Computed values

HSE06 run on (1 0 1)-oriented Ca3Ag2Zn surface [P4/mmm], 10.3 Å film (remark: doubtful: it includes the strain energy of another functional's geometry) finished: E_surf = 0.74 J/m2
CHGNet 0.3.0 (machine-learned potential) run on monoclinic Lu2O3 [C2/m], (100) surface, 17.9 Å film finished: E_surf = 1.04 J/m2
r²SCAN run on (1 1 0)-oriented CrMn2Ni surface [Fm-3m], 6.0 Å film finished: E_surf = 1.71 J/m2
r²SCAN run on (1 1 0)-oriented BSi2As surface [I-42d], 3.6 Å film finished: E_surf = 1.26 J/m2
PBEsol run on (0 0 1)-oriented BaAg2GeS4 surface [I222], 11.9 Å film finished: E_surf = 0.33 J/m2
r2SCAN+SOC run on (1 1 0)-oriented W4Rh5Zn surface [P4/mmm], 7.8 Å film (remark: doubtful: it includes the strain energy of another functional's geometry) finished: E_surf = 3.07 J/m2
PBEsol+D3 run on In2GaAl2Sb5 [I-4m2], (100) surface, 8.9 Å film (remark: doubtful: it includes the strain energy of another functional's geometry) finished: E_surf = 0.68 J/m2
PBEsol run on (0 0 1)-oriented MgRuO4 surface [P2_1/c], 5.0 Å film finished: E_surf = 0.98 J/m2